compound	space group	method	volume [Å³ per atom]
TiMoCo6	P-6m2	EAM (force field)	12.4
LaYSc2O6	I-42m	LDA	12.2